The reaction N-[C3H7Cl2Si]* + MoO2Cl2 → N-MoOCl2(O[C3H7Cl2Si])* at a full inhibitor layer of trichloro(propyl)silane (bound by Si(nPr)Cl3 + H* → SiC3H7Cl2* + HCl; 2.6 per nm²), less one molecule per cell, on amorphous Si3N4 surface with 4.3 NH2 nm⁻² and 4.3 NH nm⁻² (1.16 nm² cell) was studied in r2SCAN+rVV10 (remark: an unconfirmed saddle; one patch of a glass that a learned potential made; the slab has a lower form), where its transition-state Si–O distance (reacting atoms) equals 1.98 Å, its transition-state Mo–N distance (reacting atoms) equals 2.80 Å and its transition-state Si–N distance (reacting atoms) equals 1.82 Å.